Simulation summary

PBE+rVV10L gives TiW (space group Cmmm) an average DOS within approximately ±0.2 eV of the Fermi level of 1.406 states/eV per atom and an average Fermi velocity of 3.967 10⁵ m/s.
PBE gives Liᵢ⁰ in GeSi₂O₆ (space group C2) (pure-element reservoirs, 36-atom supercell) a formation enthalpy of -0.08 eV.
r2SCAN gives the (11-20) surface of GaAlNP (space group P3m1) (7.0 Å film) a mean distance to the closest neighbouring atom of 1.978 angstrom, a slab thickness d between the centres of the outermost atoms of 6.338 angstrom and a minimum distance between any two atoms of 1.797 angstrom.
PBE+D3(BJ) predicts that V_Mo⁰ (next to 6 Se) in ordered MoSe₁.₅Te₀.₅ (space group P3̄m1) (pure-element reservoirs, 36-atom supercell) has a formation enthalpy of 5.39 eV.
PBE gives Mg2ZnAs2P4 (space group P-42m) a calculated band-gap energy of 0.00 eV.
SCAN gives V_Al⁰ (next to 4 As) in ordered AlAs₀.₅Sb₀.₅ (space group P4̄m2) (pure-element reservoirs, 32-atom supercell) (remark: doubtful: it includes the strain energy of another functional's geometry) a formation enthalpy of 3.98 eV.
LDA gives the (010) facet of AlGa₂B₃N₆ (space group Cm) (t_film = 4.3 Å) an ionisation energy of 5.21 eV.
SevenNet-0 (machine-learned potential) predicts that Ga substituting for In in AlIn (space group R-3m) (1 in 16) has a ΔE_sub of -0.25 eV.